Formula & Space group & Theory & Result & experimental value \\
\hline
AlHg₂AgS₄ & No. 121 & r²SCAN & calculated density 5.86 g/cm^3; energy above the lowest-energy combination of other phases 22 meV per atom; atomisation energy per atom 2.96 eV atom⁻¹ & - \\
GeSbTe₃ & No. 160 & vdW-DF-cx & calculated density 6.59 g/cm^3; energy above the lowest-energy combination of other phases 23 meV per atom; density of states at the Fermi energy 0.57 per eV per atom & - \\
MoNiSr₂O₆ & No. 87 & r2SCAN+U & calculated density 5.80 g/cm^3; energy above the lowest-energy combination of other phases -21 meV per atom & - \\
Zr3TlO & Pm-3m & r²SCAN & calculated density 8.93 g/cm^3; atomisation energy per atom 5.52 eV atom⁻¹; density of states at the Fermi energy 0.884 per eV per atom & - \\
Li2In2GeS6 & Cc & r2SCAN+rVV10 & calculated density 3.42 g/cm^3; energy above the lowest-energy combination of other phases 1 meV per atom; atomisation energy per atom 3.75 eV atom⁻¹ & density = 3.444 g/cm³ (monoclinic, calculated from X-ray cell) \\
InBa & No. 63 & r2SCAN+rVV10 & calculated density 5.91 g/cm^3; energy above the lowest-energy combination of other phases -35 meV per atom; atomisation energy per atom 3.03 eV atom⁻¹; density of states at the Fermi energy 0.27 per eV per atom & - \\
Ti₂PdSe₄ & No. 12 & r2SCAN+rVV10 & calculated density 6.24 g/cm^3; energy above the lowest-energy combination of other phases 22 meV per atom; atomisation energy per atom 4.69 eV atom⁻¹; density of states at the Fermi energy 0.29 per eV per atom & - \\
FeBa₂TlO₅ & No. 15 & r2SCAN+U & calculated density 6.75 g/cm^3; energy above the lowest-energy combination of other phases -7 meV per atom & - \\
Al₂Rb₂Sb₂O₇ & No. 164 & r2SCAN+rVV10 & calculated density 4.19 g/cm^3; energy above the lowest-energy combination of other phases -39 meV per atom; atomisation energy per atom 5.03 eV atom⁻¹ & - \\
Ca₅Ge₂N₆ & No. 15 & r²SCAN & calculated density 3.65 g/cm^3; energy above the lowest-energy combination of other phases 14 meV per atom; atomisation energy per atom 4.53 eV atom⁻¹ & - \\
In₄CuAg₃Te₈ & No. 81 & r2SCAN+rVV10 & calculated density 5.96 g/cm^3; energy above the lowest-energy combination of other phases 5 meV per atom; atomisation energy per atom 3.09 eV atom⁻¹ & - \\
InY₃Te₂ & No. 71 & r²SCAN & calculated density 5.93 g/cm^3; energy above the lowest-energy combination of other phases 17 meV per atom; atomisation energy per atom 4.48 eV atom⁻¹; density of states at the Fermi energy 0.22 per eV per atom & - \\
W₂Ba₃O₉ & No. 167 & r²SCAN & calculated density 7.35 g/cm^3; energy above the lowest-energy combination of other phases -2 meV per atom; atomisation energy per atom 6.30 eV atom⁻¹ & - \\
Ruddlesden–Popper V₂Sr₃O₇ & No. 139 & r2SCAN+U & calculated density 5.24 g/cm^3; energy above the lowest-energy combination of other phases 7 meV per atom & - \\
cubic Laves phase Mo₂Hf & - & r²SCAN & calculated density 11.43 g/cm^3; energy above the lowest-energy combination of other phases -117 meV per atom; atomisation energy per atom 6.04 eV atom⁻¹; density of states at the Fermi energy 0.47 per eV per atom & Mo2Hf (phase not stated): density = 11.5 g/cm³ (approximate) \\
SnS₂ & No. 43 & r2SCAN+rVV10 & calculated density 3.33 g/cm^3; energy above the lowest-energy combination of other phases 122 meV per atom; atomisation energy per atom 3.61 eV atom⁻¹ & SnS2 (P-3m1): cohesive energy = 3.49 eV per atom (heats of formation); SnS2 (hexagonal, P-3m1): density = 4.51 g/cm³ \\
CuRh₂Zr & No. 123 & r²SCAN & calculated density 10.15 g/cm^3; energy above the lowest-energy combination of other phases -32 meV per atom; atomisation energy per atom 5.77 eV atom⁻¹; density of states at the Fermi energy 0.72 per eV per atom & - \\
Ta₂Ti₂C₃ & No. 12 & r²SCAN & calculated density 9.73 g/cm^3; energy above the lowest-energy combination of other phases 21 meV per atom; atomisation energy per atom 7.75 eV atom⁻¹; density of states at the Fermi energy 0.29 per eV per atom & - \\
Sn₂Se₃ & No. 164 & rev-vdW-DF2 & calculated density 5.98 g/cm^3; energy above the lowest-energy combination of other phases 0 meV per atom; density of states at the Fermi energy 0.40 per eV per atom & - \\
BeLi₄Cl₆ & No. 9 & r2SCAN+rVV10 & calculated density 1.91 g/cm^3; energy above the lowest-energy combination of other phases 22 meV per atom; atomisation energy per atom 3.65 eV atom⁻¹ & - \\
SrK₃ & No. 221 & r²SCAN & calculated density 1.21 g/cm^3; energy above the lowest-energy combination of other phases 117 meV per atom; density of states at the Fermi energy 0.97 per eV per atom & - \\
AlZn₂O₂N & No. 36 & r²SCAN & calculated density 5.00 g/cm^3; energy above the lowest-energy combination of other phases 10 meV per atom; atomisation energy per atom 4.53 eV atom⁻¹ & - \\
Sr₃B₂N₄ & No. 221 & r2SCAN+rVV10 & calculated density 3.85 g/cm^3; energy above the lowest-energy combination of other phases 9 meV per atom; atomisation energy per atom 5.50 eV atom⁻¹ & Sr3B2N4 (α, cubic, Im-3m): density = 3.8 g/cm³ (calculated from X-ray cell) \\
GaMg₂AsN₄ & No. 31 & r²SCAN & calculated density 4.40 g/cm^3; energy above the lowest-energy combination of other phases 14 meV per atom; atomisation energy per atom 4.18 eV atom⁻¹ & - \\